DFT results

formula & symmetry & theory & remark & θ_CW [K] \\
\hline
MnIrO6 & C2 & r2SCAN meta-GGA & - & -440 \\
MnSbO2At & P21/m & r2SCAN meta-GGA & - & -182 \\
KCoRhSe3 & P21/m & r2SCAN meta-GGA & With all its spins parallel, the crystal lies 68 meV per spin above this order in r2SCAN, which is far more than in the model. So its spins don't follow the model, and none of these values can be relied on & -11 \\
EuPt4B & P6/mmm & r²SCAN+U & - & 36 \\